First-principles data

Q: What does RPBE on rescaled r2SCAN geometries give for interstitial N paired with F substituting for Cu in Cu (Fm-3m, no. 225) (pair at 2.62 Å in a cell of 108 lattice sites, no bridging host atoms, 5 Cu in the first shell of N) (remark: not checked against measurements)?
A: The pair binding energy (positive when binding is favorable) is 0.257 eV.